Calculated properties

Compound  Space group  Functional  Remark  Result
TaNb2Pt3Al6  Cmmm  SOGGA  -  density of states within about 0.4 eV of the Fermi energy 0.444 states/eV per atom; max. Γ phonon freq. (computed cell) 347.6 1/cm
InSc₂YN  P4/mmm  r2SCAN  -  density of states within about 0.4 eV of the Fermi energy 0.475 states/eV per atom
Ga₇P₂Bi₃Sb₂  R3m  LDA  -  density of states within about 0.4 eV of the Fermi energy 0.095 states/eV per atom
Ni₂Fe₂PdCr  Imm2  HSE06  not the ground state  density of states within about 0.4 eV of the Fermi energy 0.305 states/eV per atom; electron spin polarization in an energy window around EF -5.03 %; maximum local spin moment 3.783 Bohr magnetons
Pt₄VTa₃  I4/mmm  HISS  -  density of states within about 0.4 eV of the Fermi energy 0.341 states/eV per atom; max. Γ phonon freq. (computed cell) 250.8 1/cm; ΔE_mix vs. P4/mmm VPt and P4/mmm TaPt -29.43 meV/atom
Zr₂Ta₃TiN₆  R32  HSE06  -  density of states within about 0.4 eV of the Fermi energy 0.307 states/eV per atom
1T-PtSe2  P-3m1  r2SCAN+D3(BJ)  -  density of states within about 0.4 eV of the Fermi energy 0.204 states/eV per atom; max. Γ phonon freq. (computed cell) 228.5 1/cm
Ta₅HfN₆  P6̄m2  optB86b-vdW  -  density of states within about 0.4 eV of the Fermi energy 0.211 states/eV per atom